amorphous AlF3 model, ligand transfer F* + Hhfac → hfac* + HF, which hands hfac to a top Al atom (originally bonded to 5 F), periodic surface cell, 1.39 nm² in area; HSE06-D3(BJ)//r2SCAN+rVV10 (remark: not checked against measurements; one site of one small amorphous model); reactant adsorption energy before reaction (negative means binding) -1.55 eV; ΔE from separated reactants to adsorbed products, prior to desorption 0.05 eV; ΔE (separated reactants → separated products, most stable surface structure found) -0.31 eV
hydrogen-covered silicon (111) surface, reaction Si2H6(g) + H* → SiH3* + SiH4(g) (exchange with a surface group; the molecule's Si atom gives one of its own H atoms to the leaving group, and takes the surface's) at a surface Si atom, slab model with a 1.15 nm² lateral cell; HSE06-D3(BJ)//r2SCAN+rVV10 (remark: not checked against measurements); reactant adsorption energy (negative if bound) -0.35 eV; reaction energy with both reactants and products at infinite separation -0.41 eV; energy of the adsorbed products relative to the separated reactants, before desorption -0.61 eV; desorption energy of the volatile product 0.20 eV
2×1-reconstructed clean Ge(001), reaction BH3(g) → BH2* + H* (dissociative adsorption; BH2 goes to the Ge atom and H to the Sn atom) at neighbouring atoms of two dimers in one row (bare Ge and bare Sn), slab model with a 2.56 nm² lateral cell; r2SCAN+rVV10 (remark: not checked against measurements); reactant adsorption energy (negative if bound) -1.48 eV; energy change on going from the separated reactants to the product -0.77 eV; energy change from the separated reactants to the product, at the best site located -1.35 eV
β-Si3N4 (0001) surface with NH2 and NH densities of 6.0 and 6.0 nm⁻², respectively, reaction N-H* + Si(nPr)(OMe)3 → N-Si(nPr)(OMe)2* + MeOH (first ligand exchange), slab model with a 1.50 nm² lateral cell; ωB97M-V//r2SCAN+rVV10 with a CCSD(T) cluster correction (remark: not checked against measurements); reactant adsorption energy (negative if bound) -0.81 eV; reaction energy with both reactants and products at infinite separation -0.11 eV; energy of the adsorbed products relative to the separated reactants, before desorption -0.57 eV; desorption energy of the volatile product 0.46 eV
hydroxylated α-cristobalite SiO2(101) with 4.9 single silanols per nm², reaction O-AlMe(OiPr)* + H → O-AlMe(OCMe2)* + H2 (hydrogen abstraction by a radical; following O-H* + AlMe2(OiPr) → O-AlMe(OiPr)* + CH4; the grafted Al is bonded to one O and one OH of the surface), slab model with a 1.63 nm² lateral cell; ωB97M-V//r2SCAN+rVV10 (remark: not checked against measurements); reactant adsorption energy (negative if bound) 0.17 eV; reaction energy with both reactants and products at infinite separation -0.36 eV; energy of the adsorbed products relative to the separated reactants, before desorption -0.43 eV; desorption energy of the volatile product 0.07 eV
clean Ge-terminated Si(001)-(2×1), reaction SiH4(g) → SiH3* + H* (dissociative adsorption) at the two atoms of one dimer (bare Ge and bare Ge), slab model with a 2.36 nm² lateral cell; rev-vdW-DF2//r2SCAN+rVV10 (remark: not checked against measurements); reactant adsorption energy (negative if bound) -0.30 eV; energy change on going from the separated reactants to the product -1.28 eV
H-terminated Ge(110) except at the reaction site, reaction SiHCl3(g) → SiHCl2* + Cl* (dissociative adsorption) at two bonded surface atoms (bare Ge and bare Ge), slab model with a 1.36 nm² lateral cell; RPBE//r2SCAN+rVV10 (remark: not checked against measurements); reactant adsorption energy (negative if bound) 0.24 eV; energy change on going from the separated reactants to the product -0.38 eV
clean a-HfO2, ligand transfer O* + CCl4 → O-CCl3* + Cl*, which hands Cl to a top Hf atom (originally bonded to 5 O), periodic surface cell, 1.19 nm² in area; r2SCAN+rVV10 (remark: not checked against measurements; one patch of a glass that a learned potential made); reactant adsorption energy before reaction (negative means binding) -0.91 eV; energy change from the separated reactants to the product -2.09 eV